1. UCo4B (space group P6/mmm): r²SCAN density 11.22 g/cm³, energy above the lowest-energy combination of other phases 12 meV atom⁻¹, E_coh per atom 5.29 eV per atom, density of states at the Fermi energy 1.02 per eV per atom